Computed values

[HSE06@PBE] ordered Ga₀.₅Al₀.₅BN₂ (010) (Cm, no. 8), 7.1 Å film (remark: doubtful: differences from other cells or methods may come from unequal k-meshes, smearings or other settings): ionisation energy = 6.2 eV
[LDA] ordered ZnS₀.₅Se₀.₅ (112̄0) (P3m1, no. 156), 7.9 Å film: electron affinity (EA) = 4.1 eV
[PBEsol] ordered CaHf₀.₅Zr₀.₅S₃ (Pmc2₁, no. 26): average distance between Hf and its 6 nearest neighbours = 2.531 angstrom
[HSEsol] ordered Ga₀.₂Al₀.₈P (Imm2, no. 44): calculated widest DOS gap near the Fermi level EF = 2.187 eV, calculated E_gap (HOMO-LUMO) = 2.187 eV
[PBE] cubic diamond (carbon), (111) slab, 16.5 Å film, hydrogen-capped: electron affinity (EA) = 0.8 eV
[PBE+D3(BJ)] Re4S5Se3 (Pm): average volume per atom = 18 A^3/atom
[PBE] B2 ZrRu (Pm-3m), neutral Ru-on-Zr antisite, 32-atom cell: density of electronic states g(E) within roughly 0.4 eV on either side of the Fermi level = 0.511 states/eV per atom
[PBEsol] SnSiS₃ (R3c, no. 161): heat of formation = -0.4 eV/atom